DFT results

Task: estimate the rVV10 result for hexagonal Al$_4$MgSr (P6/mmm, hexagonal) (uniaxial [11-20] strain of -1%) (remark: doubtful: the k-mesh, or the interpolation on it, may be too coarse).
Answer: energy relative to the unstrained cell -0.028 meV/atom and uniaxial stress, positive in tension 0.107 GPa